{"formula": "TiN (100), bare", "case": "reaction [C8H17O3P]H* + MoCl5 → [C8H17O3P]MoCl4* + HCl at a full inhibitor layer of octylphosphonic acid (bound by OctPO3H2 → PC8H18O3* + ½ H2; 5.0 per nm²), 1.78 nm² cell", "xc": "optB88-vdW//r2SCAN+rVV10", "remark": "not checked against measurements; a higher saddle may lie on the way", "transition-state energy (relative to the separated reactants) [eV]": 0.55}